Calculations on Heusler Fe₂TiGe with DFT-r2SCAN yield a density-of-states mass of conduction electrons of 9.2 m0, a N_C (300 K) of 7e+20 per cm³, an energy separation between the two lowest conduction bands of 0.00 eV, a hole effective mass m_h* of 0.50 m0, a hole density-of-states effective mass of 0.96 m0 and an effective valence band density of states (300 K) of 2.4e+19 per cm³.
Calculations on In5S5Br [Pmn21] with DFT-r2SCAN yield an occupied Br 4p band center relative to the valence band maximum of -3.02 eV.